Calculated properties

r2SCAN molecular dynamics predicts that the recoil ejection of AlF from the surface of initially adsorbate-free Al(110) slab with F added at an areal density of 8.9 nm⁻² (kick along the outward normal to the group AlF as a whole, which has 4 Al-F and 1 Al-Al bonds to the surface and whose Al lies 1.43 Å below the highest atom, 0.90 nm² cell at 0 K) (remark: not checked against measurements) has an estimated outward kinetic energy E_k retained by AlF after ejection by a recoil of 11.63 eV of 0.24 eV and an estimated outward kinetic energy E_k retained by AlF after ejection by a recoil of 12 eV of 2.08 eV.